Q: What does DFT-PBEsol give for TiSi2 (Strukturbericht C54), (113) twin boundary, S on Si site (solute coverage of one atom per 0.72 nm², a < b < c setting) (remark: not checked against measurements)?
A: The segregation energy from a substitutional site in bulk TiSi2 (negative if bound) (most stable site) is -0.35 eV.